{"compound": "monoclinic Ba3O9W2", "space_group": "C2/c", "system": "gap: HSE06, wavelength: 589, thickness: 500", "method": "r2SCAN with independent particles and HSE06's gap, at 589 nm", "refractive index at 589 nm, if that lies below the direct gap": 2.161, "birefringence at 589 nm, if that lies below the direct gap": 0.106}
{"compound": "orthorhombic La2O5Sr2", "space_group": "Cmcm", "method": "an independent-particle absorption spectrum (r2SCAN, shifted to HSE06's gap)", "refractive index at 589 nm, if that lies below the direct gap": 1.95, "computed height of the onset of absorption above the band gap [eV]": 0.40, "birefringence at 589 nm": 0.058, "refractive index at 589 nm": 1.954}
{"compound": "triclinic GeHg3O4", "space_group": "P1", "system": "gap: HSE06, wavelength: 589, thickness: 500", "method": "r2SCAN with independent particles and HSE06's gap, at 589 nm", "refractive index at 589 nm, if that lies below the direct gap": 2.208, "birefringence at 589 nm, if that lies below the direct gap": 0.488}
{"compound": "monoclinic B2Cu2S3Se", "space_group": "C2", "system": "gap: HSE06, wavelength: 589, thickness: 500", "method": "r2SCAN+rVV10 with independent particles and HSE06's gap, at 589 nm", "refractive index at 589 nm, if that lies below the direct gap": 2.90, "birefringence at 589 nm, if that lies below the direct gap": 0.088}
{"compound": "trigonal MgTe5Zn4", "space_group": "P3m1", "system": "gap: HSE06, wavelength: 589, thickness: 500", "method": "r2SCAN with independent particles and HSE06's gap, at 589 nm", "refractive index at 589 nm, if that lies below the direct gap": 2.887, "birefringence at 589 nm, if that lies below the direct gap": 0.026}
{"compound": "monoclinic MoO4Zn", "space_group": "P2/c", "system": "gap: own, wavelength: 589, thickness: 500", "method": "r2SCAN with independent particles and r2SCANh's gap, at 589 nm", "refractive index at 589 nm, if that lies below the direct gap": 2.50, "birefringence at 589 nm, if that lies below the direct gap": 0.236}
{"compound": "CaHf(BO3)2", "space_group": "R-3", "system": "gap: HSE06, wavelength: 589, thickness: 500", "method": "r2SCAN with independent particles and HSE06's gap, at 589 nm", "refractive index at 589 nm, if that lies below the direct gap": 1.77, "birefringence at 589 nm, if that lies below the direct gap": 0.069}
{"compound": "monoclinic Bi2O12W3", "space_group": "P2_1/c", "system": "gap: HSE06, wavelength: 589, thickness: 500", "method": "r2SCAN with independent particles and HSE06's gap, at 589 nm", "refractive index at 589 nm, if that lies below the direct gap": 2.239, "birefringence at 589 nm, if that lies below the direct gap": 0.076}
{"compound": "beta-MgMoO4", "space_group": "C2/m", "system": "gap: G0W0, wavelength: 589, thickness: 500", "method": "r2SCAN with independent particles and G0W0's gap, at 589 nm", "refractive index at 589 nm, if that lies below the direct gap": 1.85, "birefringence at 589 nm, if that lies below the direct gap": 0.028}
{"compound": "Ba2Sn3O8", "space_group": "P21/m", "system": "gap: HSE06, wavelength: 589, thickness: 500", "method": "r2SCAN with independent particles and HSE06's gap, at 589 nm", "refractive index at 589 nm, if that lies below the direct gap": 1.83, "birefringence at 589 nm, if that lies below the direct gap": 0.064}
{"compound": "calcite-type BInO3", "system": "gap: HSE06, wavelength: 589, thickness: 500", "method": "r2SCAN with independent particles and HSE06's gap, at 589 nm", "refractive index at 589 nm, if that lies below the direct gap": 1.809, "birefringence at 589 nm, if that lies below the direct gap": 0.082}
{"compound": "orthorhombic CuK2NbSe4", "space_group": "Fddd", "system": "gap: HSE06, wavelength: 589, thickness: 500", "method": "r2SCAN with independent particles and HSE06's gap, at 589 nm", "refractive index at 589 nm, if that lies below the direct gap": 2.55, "birefringence at 589 nm, if that lies below the direct gap": 0.299}